Calculated properties

Q: What does r2SCAN+rVV10 give for PbSnTeSe in R3m, No. 160?
A: The density is 7.29 g/cm³, the energy above competing phases is 26 meV/atom and the cohesive energy is 3.40 eV/atom.

Q: What does HSE06 give for NaAlSe₂ in I4/mcm, No. 140?
A: The computed band gap is 3.21 eV.